DFT results

SbSI [C2/m], neutral Sb_i, supercell size: 36 atoms, reference: pure elements
functional: vdW-DF2
remark: doubtful: it includes the strain energy of another functional's geometry
E_form: 2.78 eV

Ga3N2P [P3m1], neutral Vac_Ga (next to 1 N), supercell size: 24 atoms, reference: pure elements
functional: TM
remark: doubtful: it includes the strain energy of another functional's geometry
E_form: 1.45 eV

La2Pd3Zn4Al [P-4m2], neutral La_Pd (8-fold site), supercell size: 30 atoms
functional: PBEsol
D(E) averaged from about 0.4 eV below to about 0.4 eV above E_F: 0.542 states/eV per atom

Zr2Ti2C3 [C2/m], (001) surface, 10.5 Å film
functional: HSE06
D(E) averaged from about 0.2 eV below to about 0.2 eV above E_F: 0.537 states/eV per atom

MgPt3O8 [R-3m], isolated sheet, 1 monolayer
functional: HSE06+D3(BJ)
calculated VBM–CBM gap: 0.00 eV

RbScHgBr6 [P312]
functional: PET-OMAD-S (machine-learned potential)
Voigt–Reuss–Hill shear modulus: 3.40 GPa
Hill-averaged Young's modulus: 9.30 GPa
c11: 25.08 GPa
c12: 15.09 GPa
c13: 10.48 GPa
c33: 8.93 GPa

(10-10) MgPb2S2Se surface [P-3m1], 14.0 Å thick film
functional: PBEsol
EA: 4.16 eV

ZrMo2Ga4 [I4/mmm]
functional: PET-OMat-S (machine-learned potential)
average volume per atom: 16.4 Å3/atom

TaPt2Al5 [Fmmm]
functional: HSE06
D(E) averaged from about 0.4 eV below to about 0.4 eV above E_F: 0.258 states/eV per atom

LaTe2S [Cmcm], sheet, 1 layer
functional: r2SCAN+D4
remark: doubtful: it includes the strain energy of another functional's geometry
enthalpy of formation: -1.47 eV atom⁻¹

(311) Cu3Au-type PtCu3 surface, 6.6 Å thick film
functional: PET-MAD-S 1.6 (machine-learned potential)
surface formation energy: 2.01 J m-2

MnCo2Se6 [C2/m]
functional: HISS
remark: doubtful: the cells may be in different spin or electronic states, so their differences needn't come from the stated change
spin polarization near E_F: 14.14 %

NbMo3S8, neutral Vac_Mo (site 2 of 3) in a sheet, supercell size: 36 atoms
functional: GFN1-xTB (tight binding)
D(E) averaged from about 0.4 eV below to about 0.4 eV above E_F: 0.609 states/eV per atom

Pt5Pd2Zn [Pbam], Mn substituting for Pt (site 3 of 3), 5% Mn
functional: r2SCAN+rVV10
remark: doubtful
cell spin magnetic moment: 5.718 μ_B

HfCu8In3 [Cm], Zn_In (next to 12 Cu, 3 Hf and 1 In), sublattice concentration 1/9
functional: r2SCAN+SOC
remark: doubtful: it includes the strain energy of another functional's geometry
substitutional energy: -0.03 eV

Sc2TiPt9 [P4/mmm], neutral Sc vacancy, 24-atom cell, from the pure elements
functional: LDA
remark: doubtful: it includes the strain energy of another functional's geometry
E_form: 6.36 eV

Sc2CF2 [R-3m]
functional: rev-vdW-DF2
average volume per atom: 13.2 Å3/atom

Nb2B [Pnnm]
functional: r2SCAN
average volume per atom: 14.9 Å3/atom

BaBi4O6Cl2 [I4/mmm], S_Cl, sublattice concentration 1/4
functional: r2SCAN+D3(BJ)
D(E) averaged from about 0.4 eV below to about 0.4 eV above E_F: 0.333 states/eV per atom

ordered CdS0.2Te0.8 [Imm2]
functional: HSE06
a: 4.543 Å
b-axis length: 22.78 Å
unit-cell edge length c: 6.402 Å
mass density: 5.537 g/cm3
mean nearest-neighbor separation: 2.726 Å
closest atom–atom distance: 2.567 Å

Na2TaNbSe3Te [Cm]
functional: HSE06
remark: doubtful: it includes the strain energy of another functional's geometry
formation energy referenced to the P3m1 phases of Na2Nb2Se3Te and Na2Ta2Se3Te: -1.709 meV per atom

(0001) Ta2WCo9 surface [P-3m1], 12.4 Å thick film
functional: r2SCAN
calculated VBM–CBM gap: 0.00 eV

Hf3ZrSb2As2 [P3m1], neutral Vac_Hf (site 3 of 3), supercell size: 32 atoms, reference: pure elements
functional: r2SCAN+D3(BJ)-ATM+SOC
remark: doubtful: it includes the strain energy of another functional's geometry
E_form: 2.29 eV

(10-10) NbCrSi surface [P-62m], 22.8 Å thick film
functional: r2SCAN
D(E) averaged from about 0.2 eV below to about 0.2 eV above E_F: 0.440 states/eV per atom
spin polarization near E_F: -43.16 %
largest on-site spin moment: 2.872 μ_B